DFT results

[rVV10] BN [P-6m2], sheet, 3 layers: average nearest-neighbor distance ⟨dNN⟩ = 1.455 Å, thickness between the outermost atoms = 6.678 Å, average layer-to-layer distance = 3.339 Å
[PBEsol] Cu3Co3Fe2 [P4mm], neutral Fe_Cu (next to 2 Co, 6 Cu and 4 Fe), simulation box of 32 atoms: average outward displacement of the defect's nearest neighbors = -0.007 Å, maximum host-atom displacement = 0.031 Å
[revPBE+D3(BJ)] zinc silicon nitride(11-20) [R-3m], 8.5-Å-thick slab: EA = 3.46 eV
[r²SCAN+D3(BJ)-ATM] quicksilver(11-20) [P6_3/mmc], 6.5-Å-thick slab: calculated band gap = 0.39 eV; vs expt.: bulk Hg (solid, R-3m): band gap 0 eV (a metal, no gap)
[PBEsol] HfSn2GeO8 [Imm2] (remark: doubtful: it includes the strain energy of another functional's geometry): formation energy = -2.14 eV per atom
[PBE] Au2PbP2 [Cmcm], S substituting for P, 1 in 12: DOS within ~0.4 eV of EF = 0.339 states/eV per atom
[SCAN] GeSiO4(001) [P2_1/c], 7.1-Å-thick slab: VBM depth below vacuum = 7.59 eV
[PBE] SiGe3C2O2S2 [P1]: theoretical density = 3.436 g/cc, average nearest-neighbor distance ⟨dNN⟩ = 1.882 Å, lattice parameter a = 5.675 Å, unit-cell parameter b = 5.800 Å, unit-cell edge length c = 5.835 Å, mean interatomic distance between germanium and its 2 nearest neighbouring atoms = 1.848 Å
[SevenNet-0 (machine-learned potential)] HgCs2F4 [I4/mmm], S_F (next to 1 Hg), -1.5% biaxial strain in the (001) plane (indexed on the ordered cell), 1 in 20 (remark: doubtful: it relaxed to a cell whose proportions differ from the given one's by over 8%): energy of substitution = 3.90 eV
[LDA] TiHfN2(110) [P4/mmm], 6.5-Å-thick slab: E_surf = 1.76 J/m^2
[r²SCAN] Ni4Co(001) [C2/m], 10.5-Å-thick slab: calculated band gap = 0.00 eV
[r²SCAN] Ta2O5 [Cmmm], (010) surface, 13.0 Å film: E_surf = 0.80 J/m^2